Formula & System & Method & Remark & Electronic reaction energy ΔE$_r$ [eV] & ΔG at 200 °C with each gas at 1 bar [eV] & ΔG at 300 °C with each gas at 1 bar [eV] & ΔG at 400 °C with each gas at 1 bar [eV] \\
\hline
reaction Rh(hfac)(CO)2(g) + 3 NH3(g) → Rh(s) + 3 HCN(g) + 4 CO(g) + 1/2 H2(g) + 6 HF(g) & hfac: hexafluoroacetylacetonate & rev-vdW-DF2 & this method missed its lab check, putting depositions too far uphill & 6.55 & -1.23 & -2.67 & -4.12 \\
the reaction Hf(CH3O)(MeCp)2(CH3)(g) + 1/2 Si2Cl6(g) → HfSi(s) + 2 cyclo[C(CH2)CHCHCHCH](g) + CO(g) + 1/2 H2(g) + CH4(g) + 3 HCl(g) & - & RPBE//rev-vdW-DF2 & this method missed its lab check, putting depositions too far uphill & 6.35 & 1.68 & 0.84 & 0.01 \\